r²SCAN+D3(BJ) predicts that a neutral In-on-Se antisite (site 1 of 4) in InGaSe2 (P-6m2) (48-atom cell) (remark: doubtful) has a total magnetization of the cell of 0.333 μ_B and a maximum spin magnetic moment on a single atom of 0.044 μ_B.

MACE-MPA-0 (machine-learned potential) gives a (010) slab of CaMg₂Ir (Cmcm) (film thickness 10.2 Å) a surface energy per unit area of 0.55 J m-2.

MACE-MPA-0 (machine-learned potential) predicts that a (100) slab of Ti₂Pd₂Ag (P4/mbm) (film thickness 14.8 Å) has a surface energy per unit area of 1.65 J m-2.

DFT-PBEsol predicts that In₃Al₃N₅As (Cm) has a density of electronic states g(E) within roughly 0.4 eV on either side of the Fermi level of 0.091 states/eV per atom.

HSE06+D3(BJ) gives a sheet of TaWMo3S10 (Cm) (2 layers) a density of electronic states g(E) within roughly 0.2 eV on either side of the Fermi level of 0.171 states/eV per atom.

r²SCAN+rVV10 predicts that a (100) slab of LaPd₂GaGe (P4/nmm) (film thickness 8.6 Å) has a density of electronic states g(E) within roughly 0.2 eV on either side of the Fermi level of 0.568 states/eV per atom.

DFT-PBEsol predicts that LaRh4Ge2 (P42/mnm) has a density of electronic states g(E) within roughly 0.4 eV on either side of the Fermi level of 0.702 states/eV per atom, a Voigt–Reuss–Hill shear modulus of 67.63 GPa, a Young's modulus E in the Hill approximation of 180.5 GPa, an elastic stiffness constant C11 of 229.2 GPa, an elastic stiffness constant C12 of 170.5 GPa and an elastic stiffness constant C13 of 138.2 GPa.

rev-vdW-DF2 predicts that a neutral Pt vacancy (10-fold site) in Pt3Ni5GeSi3 (Pm) (24-atom cell, from the pure elements) (remark: doubtful: it includes the strain energy of another functional's geometry) has a formation enthalpy of 1.01 eV.

DFT-PBEsol predicts that neutral Ge_Te (site 2 of 2) in La₆GeBi₂Te₃ (C2/m) (36 atoms per supercell) has a density of electronic states g(E) within roughly 0.4 eV on either side of the Fermi level of 0.344 states/eV per atom.

hybrid DFT (HSE06) gives Si₄SeS (P1̄) a theoretical E_gap of 0.65 eV.

HSE06+D3(BJ) gives an isolated sheet of Nb₂WS₆ (C2/m) (1-layer) (remark: doubtful: it includes the strain energy of another functional's geometry) a ΔE_f of -0.90 eV per atom.

DFT-PBEsol predicts that neutral Scᵢ in ScCuIn (P6₃/mmc) (36 atoms per supercell) has a density of electronic states g(E) within roughly 0.4 eV on either side of the Fermi level of 0.678 states/eV per atom.

DFT-PBEsol gives a (0001) slab of IrZn₂Ge (P6₃/mmc) (film thickness 4.1 Å) (remark: doubtful) an electron work function of 3.67 eV.

r²SCAN+rVV10 predicts that Mn_Ni (next to 3 Ni, 6 Ru and 5 Si) in RuNiSi (P3m1) (substitution level 1/12) has a density of electronic states g(E) within roughly 0.4 eV on either side of the Fermi level of 0.540 states/eV per atom, a spin polarization near E_F of 0.20 %, a total magnetization of the cell of 3.111 μ_B and a maximum spin magnetic moment on a single atom of 3.265 μ_B.

MGGAC gives Sr₅Ga₂Bi (I4/mcm) a density of electronic states g(E) within roughly 0.4 eV on either side of the Fermi level of 0.768 states/eV per atom.

DFT-PBEsol predicts that Mo_Ru in marcasite-type ruthenium dinitride (substitution level 1/8) has a substitution energy of -0.65 eV.

DFT (r2SCAN) predicts that neutral V_Ag (site 1 of 2) in AuAg₄Al (Cmmm) (36-atom supercell, referenced to the pure elements) has a formation enthalpy of 0.66 eV.

DFT (LDA) gives Ag₆NiRh₂Au₃ (Cmmm) (remark: doubtful: it includes the strain energy of another functional's geometry) a ΔE_f of 0.20 eV per atom.

hybrid DFT (HSE06) gives BeZnTe₂ (Pna2₁) an a of 7.161 angstrom, a unit cell dimension b of 8.316 angstrom, a cell length c of 6.834 angstrom, a density of 5.380 g/cm^3, a nearest-neighbor distance averaged over all atoms of 2.493 angstrom and a shortest interatomic distance of 2.438 angstrom.

DFT (r2SCAN) predicts that Ir₁₂Co₂Ni (I4/m) has a density of electronic states g(E) within roughly 0.4 eV on either side of the Fermi level of 0.936 states/eV per atom, a spin polarization near E_F of -10.45 %, a maximum spin magnetic moment on a single atom of 1.987 μ_B and a mixing enthalpy with respect to I4/m Ir₄Ni and I4/m Ir₄Co of -3.298 meV atom⁻¹.

r²SCAN+SOC predicts that a (100) slab of Ag₂GeSTe₂ (Cmc2₁) (film thickness 19.5 Å) (remark: doubtful: it includes the strain energy of another functional's geometry) has a surface energy per unit area of 0.11 J m-2.

EAM (force field) gives a (101̄1) slab of W₆Ni₇ (R3̄m) (film thickness 12.1 Å) a surface energy per unit area of 2.70 J m-2.

DFT (r2SCAN) gives Zr_Nb in cubic BaNbO₃ (Zr doping level: 25%) a density of electronic states g(E) within roughly 0.4 eV on either side of the Fermi level of 0.255 states/eV per atom.

DD-RSH-CAM predicts that Zr₃SSe₅ (P3m1) has a theoretical largest E_g near the Fermi energy of 1.063 eV and a theoretical ε(lowest unoccupied) − ε(highest occupied) of 1.063 eV.